Computed values

[HSE06 on r2SCAN+rVV10 geometries] non-polar orthorhombic (Pbcn) HfO2 with Ce on 6.25% of the cation sites, clamped to the polar phase's (111) plane at +2% biaxial strain, in its own lowest orientation, one quasi-random Hf30Ce2O64 cell (remark: not checked against measurements): energy relative to the polar Pca21 film = 6.3 meV per formula unit
[LDA] scandium-doped HfO2 in the polar Pca2_1 phase, Sc on 6.25% of cation sites with compensating V_O on 1.56% of O sites, epitaxial constraint: polar phase (001), biaxial strain -3%, orientation of lowest energy for this phase, 1 SQS, Hf30Sc2O63 (remark: not checked against measurements): energy relative to the polar Pca21 film = -64.2 meV per formula unit
[LDA] magnesium-doped Hf0.5Zr0.5O2 in the polar Pca2_1 phase, Mg on 3.12% of cation sites with compensating V_O on 1.56% of O sites, epitaxial constraint: polar phase (001), biaxial strain -3%, orientation of lowest energy for this phase, 1 SQS, Zr16Hf15MgO63 (remark: not checked against measurements): energy relative to the polar Pca21 film = -61.8 meV per formula unit
[r2SCAN+rVV10] Ge-substituted Pbca ZrO2 (antipolar orthorhombic), Ge/(all cations) = 6.25%, epitaxial constraint: polar phase (001), biaxial strain 0%, orientation of lowest energy for this phase, 1 SQS, Zr30Ge2O64 (remark: not checked against measurements): energy relative to the polar Pca21 film = 20.8 meV per formula unit
[HSE06 on r2SCAN+rVV10 geometries] antipolar o-Hf0.5Zr0.5O2 (Pbca) with 6.25% La cation substitution compensated by 1.56% vacancies on the O sublattice, epitaxial constraint: polar phase (001), biaxial strain -3%, orientation of lowest energy for this phase, 1 SQS, Hf15Zr15La2O63 (remark: not checked against measurements): energy relative to the polar Pca21 film = -73.5 meV per formula unit
[LDA] magnesium-doped ZrO2 in the polar Pca2_1 phase, Mg on 3.12% of cation sites with compensating V_O on 1.56% of O sites, epitaxial constraint: polar phase (001), biaxial strain 0%, orientation of lowest energy for this phase, 1 SQS, Zr31MgO63 (remark: not checked against measurements): energy relative to the polar Pca21 film = 0.0 meV per formula unit
[r2SCAN] scandium-doped ZrO2 in the polar Pca2_1 phase, Sc on 6.25% of cation sites with compensating V_O on 1.56% of O sites, epitaxial constraint: polar phase (001), biaxial strain +1%, orientation of lowest energy for this phase, 1 SQS, Zr30Sc2O63 (remark: not checked against measurements): energy relative to the polar Pca21 film = -5.3 meV per formula unit
[LDA] Pca2₁ ZrO2 with 6.25% Si on the cation sites, epitaxial constraint: polar phase (111), biaxial strain 0%, orientation of lowest energy for this phase, 1 SQS, Zr30Si2O64 (remark: not checked against measurements): energy relative to the polar Pca21 film = 0.0 meV per formula unit
[HSE06 on r2SCAN+rVV10 geometries] Ce-substituted Pbca ZrO2 (antipolar orthorhombic), Ce/(all cations) = 6.25%, epitaxial constraint: polar phase (111), biaxial strain -1%, orientation of lowest energy for this phase, 1 SQS, Zr30Ce2O64 (remark: not checked against measurements): energy relative to the polar Pca21 film = -4.5 meV per formula unit
[PBEsol] Ca-doped monoclinic Hf0.5Zr0.5O2 (P21/c) with Ca on 3.12% of cation sites and charge-compensating vacancies on 1.56% of O sites, epitaxial constraint: polar phase (111), biaxial strain -1%, orientation of lowest energy for this phase, 1 SQS, Zr16Hf15CaO63 (remark: not checked against measurements; the monoclinic phase is strongly distorted): energy relative to the polar Pca21 film = 25.6 meV per formula unit
[r2SCAN+rVV10] Mg-doped monoclinic HfO2 (P21/c) with Mg on 3.12% of cation sites and charge-compensating vacancies on 1.56% of O sites, epitaxial constraint: polar phase (111), biaxial strain 0%, orientation of lowest energy for this phase, 1 SQS, Hf31MgO63 (remark: not checked against measurements; the monoclinic phase is strongly distorted): energy relative to the polar Pca21 film = 44.1 meV per formula unit
[r2SCAN] O-deficient t-HfO2 (P42/nmc) with 3.12% of O sites vacant and uncompensated, Hf32O62 cell, energetically most favorable orientation of this phase when held to the polar phase's (001) plane at 0% equibiaxial strain (remark: the same calculation in r2SCAN+rVV10 missed its lab check; the tetragonal cell has distorted in this method): energy relative to the polar Pca21 film = 66.6 meV per formula unit
[r2SCAN] Sc-doped monoclinic Hf0.5Zr0.5O2 (P21/c) with Sc on 6.25% of cation sites and charge-compensating vacancies on 1.56% of O sites, epitaxial constraint: polar phase (111), biaxial strain +3%, orientation of lowest energy for this phase, 1 SQS, Hf15Zr15Sc2O63 (remark: not checked against measurements): energy relative to the polar Pca21 film = -48.2 meV per formula unit
[r2SCAN+rVV10] polar orthorhombic (Pca21) HfO2 with Sr on 3.12% of the cation sites and compensating vacancies on 1.56% of the O sites, clamped to the polar phase's (001) plane at +1% biaxial strain, in its own lowest orientation, one quasi-random Hf31SrO63 cell (remark: not checked against measurements): energy relative to the polar Pca21 film = -5.8 meV per formula unit
[PBEsol] barium-doped HfO2 in the polar Pca2_1 phase, Ba on 3.12% of cation sites with compensating V_O on 1.56% of O sites, epitaxial constraint: polar phase (001), biaxial strain +2%, orientation of lowest energy for this phase, 1 SQS, Hf31BaO63 (remark: not checked against measurements): energy relative to the polar Pca21 film = -15.4 meV per formula unit
[r2SCAN] t-phase ZrO2 (space group P42/nmc), lattice-matched to the polar phase's (111) plane under -1% biaxial strain, in its own preferred orientation by energy (remark: the same calculation in r2SCAN+rVV10 missed its lab check): energy relative to the polar Pca21 film = 26.2 meV per formula unit